DFT results

crystal  case  functional  remark  result
amorphous Al2O3 with 7.2 F per nm²  surface Al atom (bonded to F and 4 O, and to N of the adsorbate; 1.7 Å below the adsorbate-free surface's top heavy atom) beside intact adsorbed NH3, coverage 0.90 per nm²  PBEsol ΔSCF on r²SCAN+rVV10 geometries  its lab check passed, but had no case like this; one small patch, and a learned potential made the glass; the surface is metastable, as it has a lower form; its calibration, in a metal, may not carry over; a bond of the surface opens  Al 2p3/2 core ionization energy (relative to the vacuum level of the surface with no adsorbate, calibrated using one experimental peak) 81.41 eV
bare RuAl(110) surface  surface Al atom (bonded to 6 Ru and 2 Al, and to Mo of the adsorbate; 0.3 Å below the adsorbate-free surface's top heavy atom) beside intact adsorbed MoCl5, at a coverage of 1.00/nm²  RPBE ΔSCF on r²SCAN+rVV10 geometries  its lab check passed, but had no case like this; its calibration, in a metal, may not carry over; at best metastable, as a reacted form is lower  binding energy of the Al 2p3/2 photoemission line (zero at the Fermi level, calibrated using one measured line) 71.53 eV
bare NiAl(110) surface  surface Al atom (bonded to 6 Ni and 4 Al, and to F of the adsorbate; 0.1 Å above the adsorbate-free surface's top heavy atom) beside intact adsorbed TiF4, at a coverage of 1.08/nm²  RPBE ΔSCF on r²SCAN+rVV10 geometries  its lab check passed, but had no case like this; its calibration, in a metal, may not carry over  binding energy of the Al 2p3/2 photoemission line (zero at the Fermi level, calibrated using one measured line) 73.02 eV
bare Al(111)  surface Al atom (bonded to 9 Al, and to Cl of the adsorbate; 0.1 Å above the adsorbate-free surface's top heavy atom) beside reacted SiCl4 (split into Cl3Si (on Al) and Cl (on Al)), coverage 0.91 per nm²  PBEsol ΔSCF on r²SCAN+rVV10 geometries  its lab check passed, but had no case like this; other products may be lower  binding energy of the Al 2p3/2 photoemission line (zero at the Fermi level, calibrated using one measured line) 72.99 eV; Al 2p3/2 relative binding energy (substrate line set to zero) 0.35 eV
bare AlN(10-10) surface  surface Al atom (bonded to 3 N, and to O of the adsorbate; level with the adsorbate-free surface's top heavy atom) beside intact adsorbed MoO2Cl2, at a coverage of 1.08/nm²  HSE06 ΔSCF on r²SCAN+rVV10 geometries  its lab check passed, but had no case like this; partly dissociated, with a bond stretched by over 18%; its calibration, in a metal, may not carry over; at best metastable, as a reacted form is lower  Al 2p3/2 core ionization energy (relative to the vacuum level of the surface with no adsorbate, calibrated using one experimental peak) 77.75 eV
clean amorphous InGaZnO₄ surface  Al atom (in C2H6Al; bonded to 2 C, and to 2 O of the surface) of reacted AlMe3 (split into C2H6Al (on O and Zn) and CH3 (on In)), at a coverage of 0.86/nm²  r²SCAN ΔSCF on r²SCAN+rVV10 geometries  its lab check passed, but had no case like this; one small patch, and a learned potential made the glass; its calibration, in a metal, may not carry over; other products may be lower  Al 2p3/2 core ionization energy (relative to the vacuum level of the surface with no adsorbate, calibrated using one experimental peak) 79.36 eV
α-cristobalite SiO₂(101) surface with 4.9 single silanol groups per nm²  Al atom (in C4H9AlO; bonded to O and C, and to 2 O of the surface) of the adsorbed product of the step O-AlMe(OiPr)* + H → O-Al(OiPr)(CH2)* + H2 (earlier: AlMe2(OiPr) monomer binds at O-H and loses Me as CH4), at a coverage of 0.61/nm²  r²SCAN ΔSCF on r²SCAN+rVV10 geometries  its lab check passed, but had no case like this; its calibration, in a metal, may not carry over; the product may have lower forms  Al 2p3/2 core ionization energy (relative to the vacuum level of the surface with no adsorbate, calibrated using one experimental peak) 79.58 eV
pristine (-111) facet of m-HfO₂  Al atom (bonded to 2 C and Cl, and to O of the surface) of intact adsorbed AlMe2Cl, at a coverage of 0.76/nm²  r²SCAN ΔSCF on r²SCAN+rVV10 geometries  its lab check passed, but had no case like this; its calibration, in a metal, may not carry over  Al 2p3/2 core ionization energy (relative to the vacuum level of the surface with no adsorbate, calibrated using one experimental peak) 78.44 eV